Simulation summary

Q: What does GGA-PBEsol give for a free-standing wire, 1 nm across and running along [100], of cobalt metal (Co) [Fm-3m] (26 atoms per unit cell, T = 300 K, transport along the wire axis, projected onto atomic spheres) (remark: a lower magnetic state may have been missed)?
A: The ballistic conductance projected onto the under-coordinated atoms, normalised to the total is 71.0 %.

Q: What does r²SCAN give for an O atom (neighbours Zn at 1.92 Å (which has 4 O), Zn at 1.94 Å (5 O), In at 2.12 Å (5 O), In at 2.23 Å (6 O)) in non-crystalline In-Zn oxide of metal composition In:Zn = 1:3 (undefected host, quenched structure no. 7) (remark: not checked against measurements; a learned potential made the glass)?
A: The initial-state O 1s core-level binding energy shift relative to the O average in the defect-free film is 0.11 eV.

Q: What does PBEsol ΔSCF on r2SCAN+rVV10 geometries give for an As atom (bonded to 3 H, and to Pt of the surface) of intact adsorbed AsH3 on bare Pt(111) surface (surface coverage 0.94 nm⁻²) (remark: its lab check passed, but had no case like this; its calibration, in a metal, may not carry over; at best metastable, as a reacted form is lower)?
A: The As 3d5/2 binding energy (referenced to the Fermi level, calibrated to one measured line) is 42.48 eV.

Task: estimate the HSE result for N on Si's site near the interface of SiO2 on Si(001) (2.9 Å into the Si from interface 2, at a site bonded to 4 Si) (remark: one site in one model; this method missed its lab check).
Answer: vertical charge transition level above the Si VBM (charge 0 → -1) 1.12 eV, energy gained by relaxing the defect in charge state -1 from the geometry of charge state 0 0.26 eV, vertical charge transition level above the Si VBM (charge -1 → 0) 0.54 eV, energy gained by relaxing the defect in charge state 0 from the geometry of charge state -1 0.32 eV and 1D configuration coordinate offset ΔQ, charge states 0/-1 2.3 amu^½ Å

Q: What does r2SCAN+rVV10//rev-vdW-DF2 give for the reaction (Cp)* + O* → cyclo[CCHCHCHCH]* + OH* on Rh(100) (remark: the same calculation in rev-vdW-DF2 missed its lab check)?
A: The activation energy Ea (reference: reactants adsorbed separately) is 1.32 eV.

Task: estimate the r²SCAN result for an O atom (bonded to 1 Ga and 3 Zn; 2.73 Å from the defect) at interstitial H (charge +1; as a hydroxyl; nearest metals Zn at 2.4 Å, Ga at 2.4 Å, In at 2.4 Å, Zn at 2.6 Å and In at 2.7 Å) in amorphous indium gallium zinc oxide with an atomic ratio of In:Ga:Zn = 2:1:3 (remark: such values missed their lab check; a learned potential made the glass; includes a lasting rearrangement of the glass).
Answer: C_Q (e²qQ/h) of ¹⁷O 2.45 MHz and EFG asymmetry parameter η 0.88

Q: What does r²SCAN give for Ga on Si's site at the C core of the basal 90° Shockley partial in SiC [P63mc] (4H polytype, Burgers vector 1/3⟨1-100⟩, line along ⟨11-20⟩, glide plane (0001), core structure: glide set, with the single-period reconstruction, one defect per 12.3 Å of line)?
A: The shortest interatomic distance from Ga in the bulk crystal (charge state -1) is 2.00 Å and the q_Löwdin(Ga), bulk, defect charge -1 is 0.53 e.

Task: estimate the PBE0-D3(BJ)/SMD//B3LYP-D4 result for the Ge-Ge bond of the germanium cluster model Ge(OH)3-GeH3 undergoing oxidation by H2O2 plus HCl in aqueous solution (3 further explicit H2O molecules, [etchant] 1 M, preassociated, alternative path, multistep oxidation pathway) (remark: this method missed its lab check; ωB97M-V's barriers for Ge and SiGe are far above those from measured etch rates).
Answer: Gibbs energy of activation at 25 °C taken as the largest increase from the reactants or any preceding minimum 98.1 kJ mol⁻¹

Task: estimate the r2SCAN on HSE06 geometries result for Zr on Al's site next to interstitial H in alpha-Al2O3 [R-3c] (charge +1, spin 1/2, about C1 symmetry, nucleus: O with 3 Al at 1.85 to 1.98 Å, 1 Zr at 2.01 Å and 1 H at 2.07 Å, 2.07 Å from the atom with the most spin, mean of 2 alike) (remark: this charge is never the stable one; in a test radical the isotropic part was over 25% off the all-electron value).
Answer: isotropic hyperfine parameter a for ¹⁷O -9.66 MHz and ¹⁷O anisotropic hfi parameter (A∥ − a)/2 -7.24 MHz

Task: estimate the PBEsol on r2SCAN geometries result for substitutional Hf on the Ru site in amorphous Ru72B28 (site average) (remark: not checked against measurements; a learned potential made the glass).
Answer: substitutional defect formation energy (bulk Hf and bulk Ru reservoirs) -1.13 eV

Task: estimate the DFT-LDA result for a bilayer of GaSe-type Ga2SeTe (Se-Ga-Ga-Te from the bottom) on SnSe2 midway between AbC AccA and AbC BaaB stacking (sites labeled bottom to top, uppercase for anions and lowercase for cations, strained to the same lattice parameter) (remark: not checked against measurements; rough, as the gap is nearly or fully closed).
Answer: energy relative to AbC AccA stacking 19.35 meV per unit cell, perpendicular distance between facing atomic planes of neighbouring layers 3.075 Å and electrostatic potential offset between vacuum plateaus (top minus bottom) 552.4 mV

Q: What does rev-vdW-DF2 give for Si3H8 adsorbed on Si-terminated NbSi2(10-12) precovered with 6.5 Br per nm² (1.53 nm² cell) (remark: a rough estimate, and no saddle)?
A: The barrier to passage of the molecule through the surface layer, measured from the gas phase is 0.70 eV.

Task: estimate the r²SCAN result for rhodium on the zinc site in wurtzite zinc monoxide [P63mc] (lowest-energy structure taken separately for each charge) (remark: not checked against measurements).
Answer: defect relaxation volume for q = 0 5.6 Å3, slope of the defect formation energy versus biaxial strain in the (001) plane (tensile positive) for charge state 0 -53 meV/% and strain derivative of the defect formation energy under uniaxial tension along [100], charge state 0 -14 meV/%

Task: estimate the r2SCAN on r2SCAN+rVV10 geometries result for a surface O atom (bonded to H and Hf, and to Hf of the adsorbate; 0.2 Å above the adsorbate-free surface's top heavy atom) beside intact adsorbed Hf(OtBu)4 on hydroxylated monoclinic HfO2(-111), with 2.3 terminal OH and 2.3 bridging OH per nm² (coverage 0.57 per nm²).
Answer: Bader charge on O in the ground state -1.31 e and Bader charge on O in the core-hole state, including the charge of the hole -0.83 e

Q: What does PBEsol ΔSCF on r2SCAN+rVV10 geometries give for a C atom (in C4H11O2Si; bonded to 3 H and O) of the adsorbed product of the step O-Si(nPr)(OMe)2* + H2O → O-Si(nPr)(OH)(OMe)* + MeOH (earlier: Si(nPr)(OMe)3 binds at O-H and loses OMe as MeOH) on non-crystalline SiO2 carrying 4.1 OH per nm² of surface (surface coverage 0.69 nm⁻²) (remark: not checked against measurements; one small patch, and a learned potential made the glass; the surface is metastable, as it has a lower form; the product may have lower forms)?
A: The core-level C 1s binding-energy shift (relative to C bonded to 3 H and O in gaseous Si(nPr)(OMe)3, a mean over 3 such atoms) is -0.14 eV.

Task: estimate the RPBE on rescaled rev-vdW-DF2 geometries result for inward migration of B at the Si-terminated h-MoSi2(10-11) surface (from the most stable adsorbed state of B to its most stable absorbed state at depth ≤ 2.15 Å, at 1.4 atoms/nm²) (remark: not checked against measurements).
Answer: overall energy barrier without zero-point correction 1.22 eV

Q: What does DD-RSH-CAM give for barium on the hafnium site in hafnium zirconate (HfZrO4) [Cmmm]?
A: The charge-state transition level (−2/−1) referenced to the VBM is 1.72 eV and the charge-state transition level (−2/−1) under the CBM is 4.80 eV.

Task: estimate the HSE06+D3(BJ) result for an O vacancy with added N near the interface of amorphous Al2O3 on monolayer MoS2 (1.5 Å into the amorphous Al2O3 from interface 1) (remark: one site in one model; this method missed its lab check).
Answer: a_iso (14N, atom with the most spin, q = 0) 29.3 MHz

Task: estimate the HSE result for antimony on the nitrogen site in wurtzite aluminium nitride [P63mc] (total magnetic moment 1 μB for q = +1 and 0 μB for q = 0) (remark: the carrier changes its orbital on the way; from an extrapolated curve; such barriers missed their lab check, and real ones can be far lower).
Answer: classical activation energy for hole capture at charge 0, from the CC diagram 0.57 eV

Q: What does r²SCAN give for cadmium(II) telluride (CdTe) [F-43m] (under [100] uniaxial compressive stress) (remark: past the first instability in r2SCAN)?
A: The lateral strain ε_lat normal to the plane containing the load axis and [010] at 30% longitudinal compressive strain is 12.8 %.

Task: estimate the harmonic transition-state theory on optB88-vdW//rev-vdW-DF2 result for the surface reaction Si2H6* → SiH3SiH2* + H* on silicon-terminated NiSi2(111) precovered with 1.7 PF3/nm² (1.15 nm² surface supercell) (remark: the same calculation in rev-vdW-DF2 missed its lab check on clean surfaces' barriers; an adsorbed state may be short-lived).
Answer: log₁₀(k_−1/s⁻¹), reverse step, per site with θ = 1 for each reacting adsorbate, T = 300 °C 0.7

Task: estimate the rev-vdW-DF2 result for CH3C(CH2)N(ads) → CH3C(CH)N(ads) + H(ads) on NiSi(010) (Ni/Si termination, b < a < c) (remark: this method missed its lab check).
Answer: activation energy from the adsorbed reactant 1.15 eV

Task: estimate the HSE06+D3(BJ) result for an O vacancy near the interface of amorphous Al2O3 on SnO(001) (7.6 Å into the SnO from interface 2, at a site bonded to 4 Sn) (remark: one site in one model).
Answer: spin-only total magnetic moment of the supercell, charge state +2 0.00 Bohr magnetons and R_min(Sn-Sn) across the vacancy (charge +2) 3.81 Å

Q: What does r2SCAN+rVV10//rev-vdW-DF2 give for the dissociation of adsorbed CHCCC to adsorbed CCCC and H on Sc/Si-terminated ScSi(010) (unit cell with c < a < b) (remark: the same calculation in rev-vdW-DF2 missed its lab check)?
A: The activation energy from the adsorbed reactant is 1.28 eV.